Calculated properties

crystal & symmetry & theory & states at Fermi level with spin-orbit coupling [per eV per atom] \\
\hline
Sr3Ag7Sb4 & C2/m, monoclinic & r2SCAN meta-GGA & 0.13 \\
NbPdPt2 & Pmmn, orthorhombic & r2SCAN meta-GGA & 0.46 \\
Au3Se5 & P1 & r2SCAN+rVV10 & 0.07 \\
V5Re4 & I4/mmm, tetragonal & r2SCAN meta-GGA & 0.49 \\
Sr2MnRh3Sb4 & P-4m2, tetragonal & r2SCAN meta-GGA & 0.52 \\
La2IrAgZn & P2_1/m, monoclinic & r2SCAN meta-GGA & 0.59 \\
Sc5Pt6In & Immm, orthorhombic & r2SCAN meta-GGA & 0.49 \\
LaPt2InSi & P4/nmm, tetragonal & r2SCAN meta-GGA & 0.60 \\